{"compound": "CsTlI₂", "space_group": "R3m", "method": "DFT (PBEsol)", "remark": "doubtful: two programs disagree under PBEsol", "direction-averaged hole mass m_h (harmonic mean) [m_e]": 1.515}
{"compound": "Mg₄SiGeO₈", "space_group": "P3m1", "method": "DFT-LDA", "direction-averaged hole mass m_h (harmonic mean) [m_e]": 3.754, "mixing enthalpy with respect to P3̄m1 Mg₂SiO₄ and P3̄m1 Mg₂GeO₄ [meV atom⁻¹]": 1.564}
{"compound": "Fr₂K₂Br₃Cl", "space_group": "Pm", "method": "r2SCAN meta-GGA", "remark": "doubtful", "direction-averaged hole mass m_h (harmonic mean) [m_e]": 2.009}
{"compound": "Cu₂CrS₄", "space_group": "P4̄2m", "method": "rVV10", "remark": "doubtful: the gap is so narrow that the bands may be inverted", "direction-averaged hole mass m_h (harmonic mean) [m_e]": 0.823}
{"compound": "Li₂InAlSe₄", "space_group": "I4̄", "method": "DFT (PBEsol)", "direction-averaged hole mass m_h (harmonic mean) [m_e]": 0.579, "shear modulus (VRH average) [GPa]": 15.04, "VRH Young's modulus [GPa]": 39.62, "elastic constant C11 [GPa]": 48.23, "elastic constant C12 [GPa]": 25.87, "elastic constant C13 [GPa]": 31.99}
{"compound": "Cs₂Li₂OIBr", "space_group": "I4mm", "method": "r2SCAN+D3(BJ)-ATM", "remark": "doubtful", "direction-averaged hole mass m_h (harmonic mean) [m_e]": 1.882}
{"compound": "Cd₂SiGePSbAs₂", "space_group": "P1", "method": "HSE06 hybrid DFT", "direction-averaged hole mass m_h (harmonic mean) [m_e]": 0.142, "mixing enthalpy with respect to C2 Cd₂Si₂PSbAs₂ and C2 Cd₂Ge₂PSbAs₂ [meV atom⁻¹]": -0.133}
{"compound": "Cd3HgS3Se", "space_group": "R3m", "method": "MS-B86bl", "direction-averaged hole mass m_h (harmonic mean) [m_e]": 0.270}
{"compound": "Ag₂LiGaF₆", "space_group": "Fm3̄m", "method": "DFT (PBEsol)", "remark": "doubtful", "direction-averaged hole mass m_h (harmonic mean) [m_e]": 2.597}
{"compound": "Mg4ZnS2TeSe2", "space_group": "Cm", "method": "r2SCAN+D4", "direction-averaged hole mass m_h (harmonic mean) [m_e]": 0.592}
{"compound": "Rb2Li2SeTe", "space_group": "P4mm", "method": "mBJ", "remark": "doubtful", "direction-averaged hole mass m_h (harmonic mean) [m_e]": 1.159}
{"compound": "Mn₃HgTe₄", "space_group": "R3m", "method": "r2SCAN meta-GGA", "remark": "not the ground state", "direction-averaged hole mass m_h (harmonic mean) [m_e]": 0.156, "largest on-site spin moment [μB]": 4.645}
{"compound": "TlCu3O2", "space_group": "P-3m1", "method": "r2SCAN meta-GGA", "remark": "doubtful: it relaxed to a cell whose proportions differ from the given one's by over 8%", "direction-averaged hole mass m_h (harmonic mean) [m_e]": 1.157}
{"compound": "K₂N₃Br", "space_group": "P4/mbm", "method": "r2SCAN meta-GGA", "remark": "doubtful", "direction-averaged hole mass m_h (harmonic mean) [m_e]": 1.951}
{"compound": "GdGa₃O₆", "space_group": "R3", "method": "DFT (PBEsol)", "remark": "doubtful", "direction-averaged hole mass m_h (harmonic mean) [m_e]": 3.044}
{"compound": "RaSrSe₂", "space_group": "R3̄m", "method": "r2SCAN meta-GGA", "remark": "doubtful: two programs disagree under PBEsol", "direction-averaged hole mass m_h (harmonic mean) [m_e]": 0.498}